## barium strontium manganese oxide (BaSrMn2O6) (space group #187), ferromagnetic (0001) planes stacked antiferromagnetically
PBEsol+U results
magnetic moment: 0.0 μ_B/atom

## manganese cobalt nitride (Mn2Co2N) (space group #123), (110)-plane biaxial strain: +2%, cell clamped out of plane
r2SCAN results
magnetic moment: 2.0 μ_B/atom